Simulation summary

BaAlGeF (space group No. 129), neutral vacancy on the fluorine sublattice (V_{F}), 32-atom cell, chemical potentials of the pure elements | SevenNet-0 (machine-learned potential) | E_f: 5.27 eV
InCrS3, neutral vacancy on the sulfur sublattice (V_{S}) (next to 1 Cr and 2 In) in a sheet, 20-atom cell, chemical potentials of the pure elements | hybrid DFT (HSE06) | E_f: 1.83 eV
Pb2SnS2Te (space group No. 156), neutral tellurium antisite on the lead site (Te_{Pb}) (site 2 of 4), 36-atom cell, chemical potentials of the pure elements | rMS-RPBEl (remark: doubtful: it includes the strain energy of another functional's geometry) | E_f: 1.57 eV
Ca2Pd3Zn (space group No. 166), neutral vacancy on the calcium sublattice (V_{Ca}), 24-atom cell, chemical potentials of the pure elements | optB88-vdW (remark: doubtful: it includes the strain energy of another functional's geometry) | E_f: 1.57 eV
Ga3N2As (space group No. 186), neutral vacancy on the gallium sublattice (V_{Ga}) (next to 4 N), 48-atom cell, chemical potentials of the pure elements | optB86b-vdW (remark: doubtful: it includes the strain energy of another functional's geometry) | E_f: 1.46 eV
NaGeP (space group No. 156), neutral vacancy on the germanium sublattice (V_{Ge}), 72-atom cell, chemical potentials of the pure elements | AM05 (remark: doubtful: it includes the strain energy of another functional's geometry) | E_f: 2.48 eV
CsVS2O8 (space group P-3), neutral H interstitial, 36-atom cell, from the pure elements | hybrid DFT (HSE06) (remark: doubtful: it includes the strain energy of another functional's geometry) | E_f: 1.20 eV
YNi11Si (space group No. 12), neutral silicon antisite on the nickel site (Si_{Ni}) (next to 8 Ni and 2 Si), 26-atom cell, chemical potentials of the pure elements | PET-OMat-S (machine-learned potential) | E_f: -1.03 eV
Ti2CuAl3 (space group P3m1), neutral Ti vacancy (next to 6 Al and 6 Ti), 24-atom cell, from the pure elements | MACE-MPA-0 (machine-learned potential) | E_f: 2.06 eV
SnGeSi2O8 (space group No. 10), neutral vacancy on the oxygen sublattice (V_{O}) (next to 2 Si), 48-atom cell, chemical potentials of the pure elements | DFT (r2SCAN) | E_f: 4.45 eV
CuAl5 (space group P-3m1), neutral O interstitial, 24-atom cell, Cu-rich | DFT-PBEsol | E_f: -3.61 eV
HfSn3S6Se2 (space group No. 12), neutral vacancy on the sulfur sublattice (V_{S}) (next to 3 Sn), 24-atom cell, chemical potentials of the pure elements | DFT-PBEsol | E_f: 1.35 eV
LaAu7Zn5 (space group No. 5), neutral vacancy on the gold sublattice (V_{Au}) (next to 6 Au, 2 La and 4 Zn), 26-atom cell, chemical potentials of the pure elements | DFT (r2SCAN) | E_f: 0.76 eV
CaPt2AlGe (space group No. 129), neutral germanium antisite on the aluminum site (Ge_{Al}), 30-atom cell, chemical potentials of the pure elements | DFT-PBEsol | E_f: 0.54 eV
Sr2Mg3GaSn4 (space group No. 115), neutral gallium antisite on the tin site (Ga_{Sn}) (site 2 of 3), 30-atom cell, chemical potentials of the pure elements | LAK (remark: doubtful: it includes the strain energy of another functional's geometry) | E_f: -0.10 eV
Hf4Zr2C3N3 (space group Pmm2), neutral Hf vacancy (site 1 of 4), 24-atom cell, from the pure elements | DFT (r2SCAN) | E_f: 6.22 eV
In2Ga2AlAs5 (space group No. 119), neutral vacancy on the gallium sublattice (V_{Ga}), 30-atom cell, chemical potentials of the pure elements | PET-OMat-S (machine-learned potential) | E_f: 3.04 eV
Pb4S2SeTe (space group No. 2), neutral vacancy on the lead sublattice (V_{Pb}) (next to 3 S and 3 Se), 32-atom cell, chemical potentials of the pure elements | hybrid DFT (HSE06) (remark: doubtful: it includes the strain energy of another functional's geometry) | E_f: 2.60 eV
HfSnS4 (space group No. 12), neutral vacancy on the hafnium sublattice (V_{Hf}), 36-atom cell, chemical potentials of the pure elements | rVV10 | E_f: 6.68 eV
SrZn2GeSi (space group I4mm), neutral Si vacancy, 25-atom cell, from the pure elements | DFT-PBEsol | E_f: 0.93 eV
NbWMo14 (space group No. 123), neutral niobium antisite on the molybdenum site (Nb_{Mo}) (site 2 of 5), 32-atom cell, chemical potentials of the pure elements | r²SCAN+SOC (remark: doubtful: it includes the strain energy of another functional's geometry) | E_f: -0.45 eV
ZrPdSi (space group No. 62), neutral silicon antisite on the palladium site (Si_{Pd}), 24-atom cell, chemical potentials of the pure elements | DFT-PBEsol | E_f: 1.50 eV
YSAG (Y3Sc2Al3O12), neutral scandium antisite on the yttrium site (Sc_{Y}), 80-atom cell, chemical potentials of the pure elements | DFT-PBEsol | E_f: 0.98 eV
AuCu2GeTe4 (space group No. 121), neutral vacancy on the copper sublattice (V_{Cu}), 32-atom cell, chemical potentials of the pure elements | r²SCAN+SOC (remark: doubtful: it includes the strain energy of another functional's geometry) | E_f: 0.64 eV